Calculated properties

## the reaction Rh(CH2CHCHCH2)(Cp)* → Rh(CH2CHCCH2)(Cp)* + H* on Rh(211) precovered with 11.2 H per nm², 1.78 nm² cell
rev-vdW-DF2 results
transition-state C–H bond length for the bond being broken: 1.48 Å
modulus of the imaginary harmonic frequency of the transition structure on a rigid slab: 695 cm⁻¹
net Bader charge of the adsorbate at the transition state: -0.04 e
ΔE_ZPE‡ for the forward reaction: -0.15 eV

## the reaction CH2CHCH* → CHCHCH* + H* on Mo(110)
rev-vdW-DF2 results
transition-state C–H bond length for the bond being broken: 1.53 Å
modulus of the imaginary harmonic frequency of the transition structure on a rigid slab: 1060 cm⁻¹
net Bader charge of the adsorbate at the transition state: -1.27 e
ΔE_ZPE‡ for the forward reaction: -0.14 eV

## surface reaction CH₃C(C)CH₂(ads) + O(ads) → CH₃C(C)CH(ads) + OH(ads) on Ru(0001)
rev-vdW-DF2 results
transition-state C–H bond length for the bond being broken: 1.45 Å
length of the forming H-O bond in the transition state: 1.23 Å
modulus of the imaginary harmonic frequency of the transition structure on a rigid slab: 1419 cm⁻¹
net Bader charge of the adsorbate at the transition state: -1.33 e
ΔE_ZPE‡ for the forward reaction: -0.13 eV